First-principles data

At the an independent-particle absorption spectrum (r2SCAN+rVV10, shifted to HSE06's gap) level, NbI2Cl3 [P2_1] (gap: HSE06, wavelength: 589, thickness: 500) shows a computed optical absorption edge minus bandgap of 0.10 eV, a spread of the absorption onset energy E_onset between polarisations of 0.02 eV, an optical absorption coefficient α at 589 nm of 0.00 per μm, a photovoltaic efficiency limit for an absorber thickness of 500 nm of 12.6 %, an index of refraction n for 589 nm light of 2.57 and a 589 nm birefringence of 0.413.
At the r2SCAN+rVV10 level, SnOBr2 [Immm] shows a density of 5.12 g/cc, a decomposition energy ΔEd (compound minus competing phases) of 234 meV/atom and an atomization energy per atom of 3.28 eV/atom.
At the HSE06 level, IrGeP [Pmn2_1] shows a computed direct gap Eg^dir of 1.08 eV.
According to r2SCAN, MgCo6P4 [P-6m2] has a bandwidth of hyperbolic dispersion of 0.00 eV, a metric chroma (C*) of 6, a lightness index L* of 76, a CIE a* of 1, a b* color value (+ yellow, − blue) of 6 and a solar absorption efficiency of a flat surface of 49 %.
At the PBEsol level, BaPd2P4 [I4/mmm] shows a PBEsol orientation-averaged coefficient of linear thermal expansion α at 300 K in the full quasiharmonic approximation of 11.3 ppm/K, a magnitude ratio of negative to positive mode contributions to the CTE at 300 K (PBEsol) of 1 % and a PBEsol-calculated average linear TEC mismatch with a 21 × 10⁻⁶ K⁻¹ target at T = 300 K of 10.4 ppm/K.
According to r2SCAN+rVV10, Ba4AsNTe [I4mm] has a lowest optical phonon frequency ω_opt(Γ) of 14 cm^-1 and a highest Γ-point phonon frequency without LO–TO splitting of 365 cm^-1.
At the PBEsol level, Ni5PdGaTe2 [I4mm] shows a formation enthalpy of -0.27 eV/atom.
At the r2SCAN level, Ba5TlGe2 [I4/mcm] shows a square root of the Fermi-surface average of v_F² of 2.50 10⁵ m/s.
According to r2SCAN, ilmenite-type zinc metastannate [R-3] has a V/N of 11.4 A^3/atom.
At the r2SCAN+rVV10 level, Rb4Au3H [Im-3m] shows a formation enthalpy of -0.20 eV/atom.
At the r2SCAN level, KSn2Se4 [Cm] shows an optical dielectric constant calculated with r2SCAN of 5.74.
According to r2SCAN+rVV10, Hf2BCl2 [P-3m1] has a V/N of 18.6 A^3/atom.
According to r2SCAN+rVV10, Li2MgBr4 [I-42m] has a lowest optical phonon frequency ω_opt(Γ) of 56 cm^-1, a top of the phonon spectrum at Γ with the LO–TO correction applied of 385 cm^-1 and a mean wavenumber of the polar vibrational modes of 210 cm^-1.
According to r2SCAN+rVV10, Cs2GeI4 [Fmm2] has a computed direct gap Eg^dir of 1.10 eV.
At the r2SCAN+rVV10 level, YHg2 [P6/mmm] shows a computed band gap Eg of 0.00 eV.
At the r2SCAN level, Li9Cu5Si5 [R3m] shows a metric chroma (C*) of 6, a lightness index L* of 63, a CIE a* of 6, a b* color value (+ yellow, − blue) of 1, a minimum plasma energy over polarizations of 4.80 eV and a solar absorption efficiency of a flat surface of 39 %.